Crystal	Case	Functional	Remark	Areal density of contacts between nitrogen in the film and vanadium in the electrode [per nm²]	min. contact length (film N to electrode V) [Å]	Average N(film)–V(electrode) contact distance [Å]	Areal density of contacts between aluminum in the film and vanadium in the electrode [per nm²]	min. contact length (film Al to electrode V) [Å]	Average Al(film)–V(electrode) contact distance [Å]
short-circuited VN(111)/wz-AlN(0001)/VN(111) heterostructure with each electrode terminated by its V plane	8 cation planes thick, rock-salt VN strained to fit the film, abrupt single-domain model, at the interface that the polarization points away from	r2SCAN+rVV10	not checked against measurements; the electrode is strained by up to 5.6%; an electrode reconstructed	24.0	2.05	2.28	29.2	2.62	2.91